Computed values

| Crystal | Symmetry | Case | Functional | Remark | Result |
|---|---|---|---|---|---|
| alpha-Al2O3 | No. 167 | O_i–O_i center, charge 0, C2 symmetry, further mode above the host's phonon bands: the only one, largest on an O with 4 Al as neighbours | r²SCAN | the structure may be metastable in r2SCAN | wave number within the harmonic approximation 895 cm^-1 |
| clean Si(111)-2×2 with adatoms | - | band of the symmetric Si-H stretch of SiH3 bonded to Si (one mode per cell) at the reacting site after the step Si2H6(g) → Si2H5* + H* (at an adatom and the nearest rest atom (bare Si and bare Si)), 1.5 nm² cell | r²SCAN+rVV10 | the product may have lower forms | wave number (harmonic) 2192 cm^-1; anharmonicity-corrected wavenumber (Morse model) 2114 cm^-1; harmonic band position after H → D exchange 1561 cm^-1 |